Computed values

compound, case, functional, remark, result
In-Zn-O in the amorphous phase (In:Zn at. ratio 1:1), "O atom (bonded to 3 In and 1 Zn; 1.74 Å from the defect) at interstitial H (charge -1; as a hydroxyl; nearest metals In at 2.6 Å, In at 2.6 Å, Zn at 2.7 Å, In at 2.7 Å and In at 2.9 Å)", HSE06 on r2SCAN geometries, "such values missed their lab check; a learned potential made the glass; it may ionize in a larger cell; metals trap two of the electrons, and in HSE06 such forms are almost never as stable as charge +1; the sign means little, as η is near 1", ¹⁷O quadrupolar coupling constant C_Q 2.68 MHz
"a-InGaZnO4 (low density, 4.75 g/cc)", "O atom (bonded to 2 In and 1 Ga at 1.81 to 2.31 Å), defect-free, melt-quenched sample 6", r2SCAN with semicore states, such values missed their lab check; a learned potential made the glass, ¹⁷O quadrupolar coupling constant C_Q -4.35 MHz
amorphous phase of In-Ga-Zn-O with 1:3:2 cation stoichiometry, "O atom (bonded to 3 Ga at 1.88 to 1.90 Å), defect-free, melt-quenched sample 1", r2SCAN with semicore states, such values missed their lab check; a learned potential made the glass, ¹⁷O quadrupolar coupling constant C_Q 6.48 MHz
amorphous phase of In-Ga-Zn-O with 10:1:1 cation stoichiometry, "O atom (bonded to 3 In; to 3 In and 1 Ga without the defect; 2.55 Å from the defect) at an O vacancy (charge +2; the missing O was bonded to 2 In and 1 Ga; nearest metals In at 2.0 Å, In at 2.2 Å, Ga at 2.3 Å, In at 3.6 Å and Zn at 3.8 Å)", HSE06 on r2SCAN geometries, such values missed their lab check; a learned potential made the glass; includes a lasting rearrangement of the glass, ¹⁷O quadrupolar coupling constant C_Q -4.36 MHz
Ga-Zn-O in the amorphous phase (Ga:Zn at. ratio 1:1), "O atom (bonded to 2 Ga at 1.78 Å), defect-free, melt-quenched sample 1", HSE06 on r2SCAN geometries, such values missed their lab check; a learned potential made the glass, ¹⁷O quadrupolar coupling constant C_Q -5.19 MHz
amorphous In-Ga-Zn oxide (In:Ga:Zn = 5:1:6), "O atom (bonded to 1 In, 1 Ga and 2 Zn at 1.88 to 2.19 Å), defect-free, quenched sample 2", LAK on r2SCAN geometries, "such values missed their lab check; a learned potential made the glass; the sign means little, as η is near 1", ¹⁷O quadrupolar coupling constant C_Q -2.87 MHz
amorphous phase of In-Ga-Zn-O with 5:1:3 cation stoichiometry, "O atom (bonded to 1 In, 1 Ga and 2 Zn; 3.08 Å from the defect) at interstitial H (charge -1; as H on metal; nearest metals Zn at 1.7 Å, Ga at 1.7 Å, Zn at 2.8 Å, Zn at 2.9 Å and Ga at 3.1 Å)", r²SCAN, such values missed their lab check; a learned potential made the glass; usually not the lowest form at this charge; includes a lasting rearrangement of the glass, ¹⁷O quadrupolar coupling constant C_Q 2.23 MHz; ηQ 0.74
amorphous In-Ga-Zn oxide (In:Ga:Zn = 3:1:1), "O atom (bonded to 2 In, 1 Ga and 1 Zn; 3.39 Å from the defect) at an O vacancy (charge 0; the missing O was bonded to 3 In; nearest metals In at 1.9 Å, In at 1.9 Å, In at 2.0 Å, Ga at 3.5 Å and In at 3.8 Å)", LAK on r2SCAN geometries, such values missed their lab check; a learned potential made the glass, ¹⁷O quadrupolar coupling constant C_Q 2.70 MHz
Ga-Zn-O in the amorphous phase (Ga:Zn at. ratio 1:5), "O atom (bonded to 2 Ga and 1 Zn at 1.84 to 1.93 Å), defect-free, melt-quenched sample 2", r2SCAN with semicore states, such values missed their lab check; a learned potential made the glass, ¹⁷O quadrupolar coupling constant C_Q 5.34 MHz
In-Ga-O in the amorphous phase (In:Ga at. ratio 1:2), "O atom (bonded to 2 In and 1 Ga; 3.93 Å from the defect) at an O vacancy holding two H (charge +2; as one H on metal and a hydroxyl; the missing O was bonded to 1 In and 2 Ga; nearest metals Ga at 1.8 Å, In at 2.1 Å, Ga at 2.2 Å, In at 3.3 Å and Ga at 3.6 Å)", HSE06 on r2SCAN geometries, such values missed their lab check; a learned potential made the glass; the structure isn't a minimum in HSE06, ¹⁷O quadrupolar coupling constant C_Q 6.31 MHz
amorphous phase of In-Ga-Zn-O with 4:1:1 cation stoichiometry, "O atom (bonded to 2 In and 1 Ga at 1.86 to 2.14 Å), defect-free, melt-quenched sample 4", r2SCAN with semicore states, such values missed their lab check; a learned potential made the glass, ¹⁷O quadrupolar coupling constant C_Q 5.41 MHz
In-Ga-O in the amorphous phase (In:Ga at. ratio 3:1), "O atom (bonded to 4 In at 2.14 to 2.31 Å), defect-free, melt-quenched sample 3", r²SCAN, such values missed their lab check; a learned potential made the glass, ¹⁷O quadrupolar coupling constant C_Q 2.28 MHz; ηQ 0.59